{"compound": "Hf2TiZrN4", "space_group": "I-4m2", "method": "PBEsol", "heat of formation [eV atom⁻¹]": -1.87}
{"compound": "tetragonal ZrTi2NbN4", "space_group": "P4mm", "method": "r2SCAN", "heat of formation [eV atom⁻¹]": -1.70}
{"compound": "CaAl2Ge2", "space_group": "P-3m1", "method": "PBEsol", "heat of formation [eV atom⁻¹]": -0.41}
{"compound": "trigonal TiAgGa2", "space_group": "P3m1", "method": "r2SCAN", "heat of formation [eV atom⁻¹]": 0.02}